Calculated properties

## BaMoSe4 (P4/nbm)
r2SCAN results
volumetric mass density: 4.39 g/cc
crystal binding energy relative to isolated atoms: 3.99 eV atom⁻¹

## CaY5Co6C6 (P-4m2)
r2SCAN results
volumetric mass density: 5.44 g/cc
crystal binding energy relative to isolated atoms: 5.67 eV atom⁻¹
D(E_F): 0.473 per eV per atom